| formula | case | functional | remark | energy of the saddle point relative to the starting site, without zero-point energy [eV] |
|---|---|---|---|---|
| P in-diffusion at Co/Si-terminated CoSi2(110) | 1.2 P atoms/nm², from the lowest-energy site within 2.15 Å below the surface to the lowest-energy site at a depth of 2.15–4.3 Å | BEEF-vdW on rescaled rev-vdW-DF2 geometries | not checked against measurements; the saddle leads to a state with a displaced host atom; not the effective barrier, as the route passes a lower minimum that would trap the atom | 0.10 |
| inward migration of O at the mixed Ru/Si-terminated (110) surface of CsCl-type RuSi | 9.6 oxygen adatoms per square nanometer (7 per cell), all left on the surface but the most weakly bound, which moves from its best buried site no deeper than 2.15 Å to its best site 2.15 to 4.3 Å deep | BEEF-vdW on rescaled rev-vdW-DF2 geometries | not checked against measurements; the layer reconstructs the surface, and other reconstructions may be lower; a whole plane shifted sideways, so it may depend on the slab's size; metastable, as a structure with another adatom moved lies lower; the saddle leads to a state with another adatom moved; not the effective barrier, as the route passes a lower minimum that would trap the atom | 2.71 |